Computed values

formula & space group & theory & calculated direct–fundamental bandgap difference (TASK) [eV] \\
\hline
In2Mg2SeS4 & No. 164 & TASK & 0.00 \\